With r2SCAN+U, we obtain for Fr2NaCeI6 (space group Fm-3m) an average volume per atom of 49 Å³ per atom.

Calculations on monoclinic Tl2DyHoSe4 (space group P2/m, no. 10) with r2SCAN+rVV10 yield an average volume per atom of 28 Å³ per atom.

Calculations on tetragonal Zr5Ru3 (space group P4/mmm, no. 123) with r²SCAN yield an average volume per atom of 19 Å³ per atom.

With r²SCAN, we obtain for cubic TiRhZn2 (space group F-43m, no. 216) an average volume per atom of 14 Å³ per atom.

With r2SCAN+rVV10, we obtain for monoclinic SbSeCl9 (space group P2_1/m, no. 11) an average volume per atom of 27 Å³ per atom.

With r²SCAN, we obtain for tetragonal LaNiRhSbP (space group P4/nmm, no. 129) an average volume per atom of 19 Å³ per atom.

Calculations on FeCo4Al (space group C2/m) with r²SCAN yield an average volume per atom of 11 Å³ per atom.

With r2SCAN+rVV10, we obtain for Cu2GeSiTe4 (space group Fmm2) an average volume per atom of 27 Å³ per atom.

Calculations on Ca4Ce3PuN8 (space group R-3m) with r²SCAN yield an average volume per atom of 16 Å³ per atom.

Calculations on Ca(SH)Br (space group P63mc) with r2SCAN+rVV10 yield an average volume per atom of 24 Å³ per atom.

Calculations on triclinic C26H38Cl2N2O4Ru2 (space group P-1, no. 2) with r2SCAN+rVV10 yield an average volume per atom of 9 Å³ per atom.

With r²SCAN, we obtain for monoclinic EuCl2F (space group C2/c, no. 15) an average volume per atom of 22 Å³ per atom.

Calculations on orthorhombic La2Ni2Si (space group Immm, no. 71) with r²SCAN yield an average volume per atom of 20 Å³ per atom.

With r²SCAN, we obtain for monoclinic Sr2PbTiO6 (space group P2_1/c, no. 14) an average volume per atom of 13 Å³ per atom.

Calculations on Sr5Al4 (space group C2/m) with r²SCAN yield an average volume per atom of 35 Å³ per atom.

With r2SCAN+U, we obtain for hexagonal Sr5Cr3O12F (space group P6_3, no. 173) an average volume per atom of 15 Å³ per atom.

With r²SCAN, we obtain for CaNi4Ge (space group Cmmm) an average volume per atom of 14 Å³ per atom.

With r2SCAN+rVV10, we obtain for monoclinic Ca3LaNi2 (space group C2/m, no. 12) an average volume per atom of 29 Å³ per atom.

Calculations on monoclinic FrTl5I6 (space group C2/m, no. 12) with r2SCAN+rVV10 yield an average volume per atom of 45 Å³ per atom.

Calculations on SrNi2TeO6 (space group R3) with r2SCAN+U yield an average volume per atom of 12 Å³ per atom.

Calculations on orthorhombic ZrCoCu (space group Cmcm, no. 63) with r²SCAN yield an average volume per atom of 14 Å³ per atom.

With r2SCAN+rVV10, we obtain for monoclinic SiH2Cl6 (space group C2/c, no. 15) an average volume per atom of 23 Å³ per atom.

With r²SCAN, we obtain for SrPdAu (space group C2/m) an average volume per atom of 23 Å³ per atom.

With r²SCAN, we obtain for monoclinic Ti4CSe5 (space group C2/m, no. 12) an average volume per atom of 18 Å³ per atom.

With r²SCAN, we obtain for rhombohedral Tl2PuTa3O12 (space group R-3m, no. 166) an average volume per atom of 16 Å³ per atom.

Calculations on monoclinic CsCr5Te8 (space group C2/m, no. 12) with r2SCAN+rVV10 yield an average volume per atom of 27 Å³ per atom.

Calculations on tetragonal BaGa2Se4 (space group I422, no. 97) with r2SCAN+rVV10 yield an average volume per atom of 28 Å³ per atom.

Calculations on Y3Fe7Ni2 (space group R-3m) with r²SCAN yield an average volume per atom of 15 Å³ per atom.

Calculations on monoclinic Na2CdNiF6 (space group P2_1/c, no. 14) with r2SCAN+U yield an average volume per atom of 13 Å³ per atom.

Calculations on Y5RuRh2 (space group Pbam) with r²SCAN yield an average volume per atom of 24 Å³ per atom.

Calculations on orthorhombic Ta6Cr5Fe (space group Immm, no. 71) with r²SCAN yield an average volume per atom of 15 Å³ per atom.

Calculations on monoclinic CsScGeTe3 (space group P2_1/m, no. 11) with r2SCAN+rVV10 yield an average volume per atom of 36 Å³ per atom.